DFT results

* (0001) face of wurtzite-structure ZnO after hydroxylation, carrying 5.6 OH bridges per nm², C atom (bonded to 3 H and C; one of 2 alike) of intact adsorbed iPrOH, θ = 0.92 nm⁻²: PBEsol ΔSCF on r2SCAN+rVV10 geometries (remark: not checked against measurements; the slab has an unscreened polarization field; at best metastable, as a reacted form is lower; a bond of the surface opens) core-level C 1s binding-energy shift relative to C bonded to 3 H and C in gaseous iPrOH, a mean over 2 such atoms -1.89 eV
* interstitially incorporated K in amorphous Y2Si2O7, net charge +1, Fermi energy at midgap, cell average over ground-state sites: PBEsol on r2SCAN geometries (remark: not checked against measurements; a learned potential made the glass; the glass settled further in some cells) solution energy referenced to bulk K -1.90 eV, E_sol vs. isolated K atom -2.82 eV
* bulk CdF2 (space group Fm-3m), etch reaction CdF2(s) + 2 HCl(g) → CdCl2(g) + 2 HF(g): r2SCAN+rVV10 overall energy of reaction per atom etched 1.65 eV
* gaseous RhOCl(PF3)2: ωB97M-V//ωB97X-D3(BJ) (remark: a species has a lower, rearranged form) ground-state spin multiplicity 3
* a single W adatom on Mo(110) with Zr in a quarter of its top layer: DFT-PBEsol (remark: not checked against measurements; the added element's arrangement is assumed) lowest hopping diffusion barrier 2.115 eV
* the reaction cyclo[CCHCHCHCHCHCHCH]* → CHCHCHCHCHCCHCH* on Al/Cu-terminated η2-CuAl(001) (axes b < c < a): optB88-vdW//rev-vdW-DF2 (remark: the same calculation in rev-vdW-DF2 missed its lab check) activation energy (Ea) relative to the adsorbed reactant state 1.21 eV
* amorphous In2O3, In atom (bonded to 5 O and 1 H; to 6 O without the defect; 1.96 Å from the defect) at an O vacancy with one H 3.3 Å away (charge -1; as H on metal; the missing O was bonded to 3 In; the metals nearest to the vacant site are In at 1.4 Å, In at 1.9 Å, In at 2.3 Å, In at 3.1 Å and In at 3.8 Å): DFT-r2SCAN (remark: such values missed their lab check, which had only other elements; a learned potential made the glass; metals trap two of the electrons, and in HSE06 such forms are almost never as stable as charge +1) ¹¹⁵In quadrupole coupling C_Q (eQV_zz/h) 293 MHz, EFG asymmetry parameter η 0.38
* Sc-P co-doped Pbcn HfO2 (3.12 cat.% Sc, 3.12 cat.% P), cell and ions relaxed to zero stress, single Hf30ScPO64 SQS cell: HSE06 on r2SCAN+rVV10 geometries (remark: not checked against measurements) energy relative to the polar orthorhombic Pca2_1 phase 0.2 meV per formula unit
* ZnS (zinc sulfide) (space group #216), Mg replacing Zn at a full screw dislocation, Burgers vector 1/2⟨110⟩, line along ⟨110⟩, core structure: shuffle set, in the middle of a six-membered ring, one defect per 15.2 Å of line: HSE06 on r2SCAN geometries (remark: not checked against measurements) stable q (core site, EF − EV = Eg/2) 0.00 e, lowest-formation-energy charge state in the bulk crystal, EF at midgap 0.00 e
* ordered Hf0.5Zr0.5O2 (space group #7), (Y_Hf + H_i) complex, polar orthorhombic phase, alternating Hf/Zr (001) layers, charge state -2: DFT-r2SCAN QTAIM charge of a single O atom 2.8 Å away from the defect centre -1.36 e, QTAIM charge of a single O atom 3.1 Å away from the defect centre -1.34 e, avg. Bader charge (2 O sites, 3.2 Å from defect center) -1.34 e, QTAIM charge of a single O atom 3.3 Å away from the defect centre -1.35 e, avg. Bader charge (3 O sites, 3.4 Å from defect center) -1.35 e, QTAIM charge of a single O atom 4.2 Å away from the defect centre -1.30 e
* sinoite (disilicon dinitride oxide), (N_O + O_N) complex, charge +1, spin 1/2, about C1 symmetry, nucleus: N with 3 Si at 1.72 Å, 2.68 Å from the atom with the most spin: PBEsol on HSE06 geometries isotropic ¹⁴N hfcc 7.19 MHz, ¹⁴N anisotropic hyperfine constant b (A∥ = a + 2b) 4.64 MHz, ¹⁴N nuclear quadrupole coupling constant -1.48 MHz, Voronoi spin population of the atom 0.089 electrons
* O/Ru(0001) at a coverage of 7.9 atoms/nm², recoil ejection of O from the surface, oxygen at the very top of the slab, attached through 3 O–Ru bonds, recoiling perpendicularly outward, 0 K, 0.76 nm² cell: RPBE on r2SCAN geometries (remark: the same calculation in r2SCAN missed its lab check on differences between elements' cohesive energies) unrelaxed removal energy of neutral O (all atoms fixed) 5.04 eV
* Zn2SnO4 (P4122) with 6.25% Ce substitution for Zn (1.5×10²¹ cm⁻³), periodic supercell, dopant charge state q = 0, site next to 4 O, undoped r2SCAN cell parameters, site point group 2, SOC not included: TASK on r2SCAN geometries (remark: the same calculation in HSE06 missed its lab check) Burstein–Moss shift ΔEBM (undoped host, rigid bands, same electron concentration) 1.284 eV, electron effective mass from the plasma frequency (undoped host, rigid bands, same n) 0.487 m_e, unscreened plasma energy Ep for an equal density of conduction electrons in the frozen band structure of the undoped crystal 2.09 eV
* Ni(dmap)2 adsorbed on Ni/Si-terminated NiSi(111) precovered with 10.4 O per nm², 1.54 nm² cell, dmap: 1-dimethylamino-2-propoxide: r2SCAN+rVV10//rev-vdW-DF2 (remark: the same calculation in rev-vdW-DF2 missed its lab check on clean surfaces; the surface itself rearranges; the layer rearranges into a lower form than its reference; an adsorbed state may be short-lived; the layer has a lower arrangement that the search missed; may include a further rebuilding of the surface) adsorption energy ΔE_ads (exothermic negative) -3.70 eV
* SnAu (space group #194), NiAs-type, uniaxial tension along [0001], other stress components relaxed: RPBE (remark: not checked against measurements) engineering strain corresponding to the ideal tensile strength 6.2 %
* amorphous In-Ga-O with In:Ga = 1:5, O atom (bonded to 1 In and 3 Ga at 1.90 to 2.26 Å), no defects, quench #7: HSE06 on r2SCAN geometries (remark: such values missed their lab check; a learned potential made the glass; the sign means little, as η is near 1) ¹⁷O C_Q 2.56 MHz